Task: estimate the HSE result for H_i in the interfacial region of HfO$_{2}$ on Ge(001) (depth 5.3 Å into Ge measured from interface 2, the lower Ge(001) face facing HfO$_{2}$, 2 Ge bonding partners at charge +1, 1 Ge at charge -1) (remark: one site in one model).
Answer: net spin polarization N↑ − N↓ in charge state -1 0.00 μB, d(H–Ge), shortest bond of the H atom, q = -1 1.649 Å and intrinsic atomic orbital charge, H atom, q = -1 -0.17 e

Q: What does HSE give for an O vacancy with added H near the interface of SiO2 on the polar faces of GaN (2.5 Å into the amorphous SiO2 from interface 1, the Ga face, (0001), of GaN against SiO2) (remark: one site in one model; the passivant doesn't stay bonded at the defect)?
A: The net spin polarization N↑ − N↓ in charge state +2 is 1 μB, the d(H–O), shortest bond of the H atom, q = +2 is 1.007 Å, the intrinsic atomic orbital charge, H atom, q = +2 is 0.39 e and the Hirshfeld spin population of the most spin-polarized atom, Si, charge state +2 is 0.34 μB.

Task: estimate the HSE result for Ge on Si's site near the interface of pseudomorphic Si0.5Ge0.5 on Si(001) (7.5 Å from interface 1 into the Si, bonded to 4 Si atoms) (remark: one site in one model).
Answer: net spin polarization N↑ − N↓ in charge state 0 0.00 μB, d(Ge–Si), shortest bond of the Ge atom, q = 0 2.393 Å and intrinsic atomic orbital charge, Ge atom, q = 0 -0.09 e

Q: What does HSE give for O interstitial near the amorphous HfO$_{2}$/amorphous InGa$_{3}$Zn$_{2}$O$_{8}$ interface (d = 0.1 Å from interface 2 (a-HfO$_{2}$ side), Hf_1O_2 neighbour shell at q = +2, Hf_2In_1 at q = -2) (remark: one site in one model)?
A: The net spin polarization N↑ − N↓ in charge state +2 is 0.00 μB, the d(O–O), shortest bond of the O atom, q = +2 is 1.399 Å and the intrinsic atomic orbital charge, O atom, q = +2 is 0.00 e.

Task: estimate the HSE result for Se at the S site of monolayer GeS in its puckered, phosphorene-type phase (free-standing) (remark: such sites, shapes and spins missed their lab check).
Answer: overall spin moment when the charge is -2 0.0 μB, nearest-neighbor distance of the Se atom (to Ge) in the -2 charge state 2.51 Å and Q$_{B}$(Se) at q = -2 -0.75 e

Q: What does HSE give for I adatom on free-standing monolayer 2H-MoSe$_{2}$ (remark: such sites, shapes and spins missed their lab check)?
A: The overall spin moment when the charge is +1 is 0.0 μB, the nearest-neighbor distance of the I atom (to Se) in the +1 charge state is 2.53 Å, the I atom height h relative to the outer atomic plane of the sheet at charge +1 is 2.40 Å, the Q$_{B}$(I) at q = +1 is 0.09 e, the overall spin moment when the charge is 0 is 1 μB and the nearest-neighbor distance of the I atom (to Se) in the 0 charge state is 2.97 Å.

Task: estimate the HSE result for V_Ge near the Al$_{2}$O$_{3}$/Ge(001) interface (at a depth of 3.3 Å in the Ge from interface 1, between its upper (001) surface and Al$_{2}$O$_{3}$, site bound to 4 Ge) (remark: one site in one model; its rebonding leaves an atom further out short of a bond).
Answer: net spin polarization N↑ − N↓ in charge state 0 0.00 μB and d(Ge–Ge), shortest across the vacancy in the 0 charge state 3.13 Å

Task: estimate the HSE06-D3(BJ) on r2SCAN+rVV10 geometries result for one P atom on suspended 1H-WS$_{2}$ monolayer with a closest-spaced top–bottom pair of S vacancies (TS geometry for crossing the membrane) (remark: bonds of the sheet break open).
Answer: total m$_{spin}$ 1 μB and calculated Γ-point energy gap E$_{g}$ in a supercell with 79 sheet atoms 0.76 eV

Task: estimate the HSE result for O vacancy decorated with 2 H atoms near the amorphous La$_{2}$O$_{3}$/amorphous SiO$_{2}$ interface (6.0 Å into the a-SiO$_{2}$ from interface 1) (remark: one site in one model).
Answer: net spin polarization N↑ − N↓ in charge state +1 1 μB and Hirshfeld spin population of the most spin-polarized atom, Si, charge state +1 0.68 μB

Task: estimate the HSE result for an O vacancy near the interface of HfSiO4 on Si(001) (7.1 Å into the amorphous HfSiO4 from interface 1, the upper (001) face of Si against HfSiO4, at a site bonded to 2 Hf + 1 Si) (remark: one site in one model).
Answer: net spin polarization N↑ − N↓ in charge state 0 0.00 μB and shortest Si-Hf distance across the vacancy in charge state 0 2.90 Å

Q: What does HSE give for an O vacancy with 2 of its neighboring O swapped for 2 N, near the a-Al$_{2}$O$_{3}$/a-SiO$_{2}$ interface (1.2 Å into the a-Al$_{2}$O$_{3}$ from interface 1) (remark: one site in one model)?
A: The net spin polarization N↑ − N↓ in charge state +2 is 0.00 μB.

Task: estimate the HSE result for N_O defect near the interface between amorphous Al$_{2}$O$_{3}$ and the amorphous InGaZnO$_{4}$ beneath it (0.4 Å deep in the a-Al$_{2}$O$_{3}$ layer measured from interface 2, bonded to 2 Al and 2 In) (remark: one site in one model).
Answer: net spin polarization N↑ − N↓ in charge state +5 0.00 μB, d(N–O), shortest bond of the N atom, q = +5 1.193 Å and intrinsic atomic orbital charge, N atom, q = +5 0.37 e

Q: What does HSE give for Si on C's site near the interface of nitrided SiO2 on the polar faces of 4H-SiC (6.4 Å into the 4H-SiC from interface 1, the Si face, (0001), of 4H-SiC against nitrided SiO2, at a site bonded to 4 Si) (remark: one site in one model)?
A: The net spin polarization N↑ − N↓ in charge state +2 is 0.00 μB, the d(Si–Si), shortest bond of the Si atom, q = +2 is 2.162 Å and the intrinsic atomic orbital charge, Si atom, q = +2 is -0.01 e.

Task: estimate the HSE result for Cu interstitial near the amorphous Al$_{2}$O$_{3}$/amorphous InGa$_{3}$Zn$_{2}$O$_{8}$ interface (host a-InGa$_{3}$Zn$_{2}$O$_{8}$, depth from interface 2: 1.0 Å, bonded neighbors: 4 O at q = +3, 2 O at q = +1) (remark: one site in one model; the defect moves or rebonds away from this site).
Answer: net spin polarization N↑ − N↓ in charge state +2 1 μB, d(Cu–O), shortest bond of the Cu atom, q = +2 1.886 Å, intrinsic atomic orbital charge, Cu atom, q = +2 1.31 e and Hirshfeld spin population of the most spin-polarized atom, Cu, charge state +2 0.72 μB

Q: What does HSE give for an N dangling bond (backed by two Si) with added F near the interface of Si$_{3}$N$_{4}$ on the polar faces of GaN (amorphous Si$_{3}$N$_{4}$ on GaN(0001) (Ga face), interface no. 1, 2.7 Å from the interface into the Si$_{3}$N$_{4}$) (remark: one site in one model)?
A: The net spin polarization N↑ − N↓ in charge state 0 is 0.00 μB, the d(F–N), shortest bond of the F atom, q = 0 is 1.420 Å and the intrinsic atomic orbital charge, F atom, q = 0 is -0.22 e.

Q: What does HSE give for In on As's site near the interface of HfO2 on In-terminated InAs(001) (8.2 Å into the InAs from interface 1, the upper cation-terminated (001) face of InAs against HfO2, at a site bonded to 4 In) (remark: one site in one model)?
A: The net spin polarization N↑ − N↓ in charge state +2 is 0.00 μB, the d(In–In), shortest bond of the In atom, q = +2 is 2.758 Å and the intrinsic atomic orbital charge, In atom, q = +2 is 0.12 e.

Q: What does HSE give for an O vacancy with added 2 F near the interface of amorphous SiO2 on β-Ga2O3(-201) (1.0 Å into the β-Ga2O3 from interface 1) (remark: one site in one model)?
A: The net spin polarization N↑ − N↓ in charge state 0 is 0.00 μB.

Task: estimate the HSE06-D3(BJ) on r2SCAN+rVV10 geometries result for one Cl atom on free-standing monolayer 1H-WSe2 with one Se vacancy in the upper face (at the transition state for passing through) (remark: bonds of the sheet break open).
Answer: total m$_{spin}$ 1 μB and calculated Γ-point energy gap E$_{g}$ in a supercell with 80 sheet atoms 0.91 eV

Task: estimate the HSE result for Ta_Hf paired with an adjacent V_S in unsupported monolayer 1T-HfS$_{2}$ (remark: such sites, shapes and spins missed their lab check).
Answer: overall spin moment when the charge is +2 1 μB, nearest-neighbor distance of the Ta atom (to S) in the +2 charge state 2.31 Å, Q$_{B}$(Ta) at q = +2 2.03 e, overall spin moment when the charge is +1 2 μB, nearest-neighbor distance of the Ta atom (to S) in the +1 charge state 2.31 Å and Q$_{B}$(Ta) at q = +1 1.86 e

Q: What does HSE give for interstitial O near the interface of Al2O3 on As-terminated In0.5Ga0.5As(001) (0.0 Å into the amorphous Al2O3 from interface 1, the upper As-terminated (001) face of In0.5Ga0.5As against Al2O3, bonded to 2 Al + 1 Ga at charge 0, bonded to 2 Al at charge -2) (remark: one site in one model; the defect moves or rebonds away from this site)?
A: The net spin polarization N↑ − N↓ in charge state 0 is 0.00 μB, the d(O–Al), shortest bond of the O atom, q = 0 is 1.737 Å and the intrinsic atomic orbital charge, O atom, q = 0 is -0.89 e.

Q: What does HSE give for an O vacancy with added NH near the interface of SiO2 on relaxed Si0.25Ge0.75(001) (0.0 Å into the amorphous SiO2 from interface 1) (remark: one site in one model; the passivant doesn't stay bonded at the defect; its rebonding leaves an atom further out short of a bond)?
A: The net spin polarization N↑ − N↓ in charge state -1 is 1 μB and the Hirshfeld spin population of the most spin-polarized atom, Si, charge state -1 is 0.52 μB.

Task: estimate the HSE result for a Si vacancy near the SiO$_{2}$ interface with fully relaxed (001)-oriented Si$_{0.5}$Ge$_{0.5}$ (Si$_{0.5}$Ge$_{0.5}$ side of interface 2, d = 8.9 Å, NN = 2 Ge + 2 Si) (remark: one site in one model).
Answer: net spin polarization N↑ − N↓ in charge state 0 2 μB, d(Ge–Ge), shortest across the vacancy in the 0 charge state 3.07 Å and Hirshfeld spin population of the most spin-polarized atom, Si, charge state 0 0.47 μB

Q: What does HSE give for In on Si's site near the interface of pseudomorphic Si0.75Ge0.25 on Si(001) (2.1 Å from the interface 1 plane, in Si$_{0.75}$Ge$_{0.25}$, coordinated to 4 Si) (remark: one site in one model)?
A: The net spin polarization N↑ − N↓ in charge state -1 is 0.00 μB, the d(In–Si), shortest bond of the In atom, q = -1 is 2.515 Å and the intrinsic atomic orbital charge, In atom, q = -1 is -0.10 e.

Task: estimate the HSE result for interstitial O near the interface of Si4O5N2 on Si(001) (2.7 Å into the amorphous Si4O5N2 from interface 1, bonded to 1 N + 1 Si at charge 0, bonded to 2 Si at charge -2) (remark: one site in one model).
Answer: net spin polarization N↑ − N↓ in charge state -1 1 μB, d(O–Si), shortest bond of the O atom, q = -1 1.587 Å, intrinsic atomic orbital charge, O atom, q = -1 -0.89 e and Hirshfeld spin population of the most spin-polarized atom, N, charge state -1 0.67 μB